First-principles data

Task: estimate the DFT-PBEsol result for Zr4Ni (I4/mmm).
Answer: calculated band gap 0.0 eV

Q: What does PET-OMat-S (machine-learned potential) give for Sn3SeTe2 (P-3m1) (P3m1 ordered phase, 17% dissimilar pairs)?
A: The energy relative to the P-3m1 order with 33% unlike pairs is 0.708 meV/atom.